Calculated properties

We ran PBEsol (partly with r²SCAN force constants) + T-matrix on an Y atom occupying a C lattice site (Y_C) in 4H-SiC (4H structure, yttrium shifted off the quasicubic carbon site to an interstitial-like position next to the vacancy, charge state +3) (remark: not checked against measurements; the defect's scattering is probably a little low; a weak resonance can come from the cell's size; from a small supercell, whose images affect the defect strongly; sensitive to a small gap between the defect's levels) and found that its resonance frequency for phonon scattering is 3.5 THz.
We ran HSE06 (partly with r²SCAN force constants) + T-matrix on substitutional Ni (Ni_C) in cubic C (Fd-3m, #227) (charge state -1, 3 unpaired electrons) (remark: not checked against measurements; leaves out scattering by the defect's spin or reorientation; from a small supercell, whose images affect the defect strongly) and found that its resonance frequency for phonon scattering is 8.1 THz.
We ran PBEsol (partly with r²SCAN force constants) + T-matrix on Pb on Ga's site in wurtzite GaN (P63mc) (charge +1) (remark: not checked against measurements; the defect's scattering is probably a little low; a weak resonance can come from the cell's size; from a small supercell, whose images affect the defect strongly) and found that its resonance frequency for phonon scattering is 2.7 THz.
When Al in an interstitial position (Al_i) in diamond cubic Si (Fd-3m, #227) (net charge +1 e) is calculated with r²SCAN + T-matrix (remark: not checked against measurements), the resonance frequency for phonon scattering is 7.2 THz.
We ran HSE06 (partly with r²SCAN force constants) + T-matrix on a Zr atom occupying a Mg lattice site (Zr_Mg) in rock-salt MgO (net charge +2 e) (remark: not checked against measurements; the defect's scattering is probably a little low; a weak resonance can come from the cell's size) and found that its resonance frequency for phonon scattering is 5.1 THz.
We ran PBEsol (partly with r²SCAN force constants) + T-matrix on interstitial Si in zinc-blende AlP (F-43m) (charge +2) (remark: not checked against measurements; the defect's scattering is probably a little low; a weak resonance can come from the cell's size) and found that its resonance frequency for phonon scattering is 1.9 THz.
We ran PBEsol (partly with r²SCAN force constants) + T-matrix on interstitial As in BN (F-43m) (charge +3) (remark: not checked against measurements; the defect's scattering is probably a little low; a weak resonance can come from the cell's size) and found that its resonance frequency for phonon scattering is 7.7 THz.
We ran HSE06 (partly with r²SCAN force constants) + T-matrix on a P atom occupying an Al lattice site (P_Al) in wurtzite AlN (neutral charge state) (remark: not checked against measurements) and found that its resonance frequency for phonon scattering is 4.1 THz.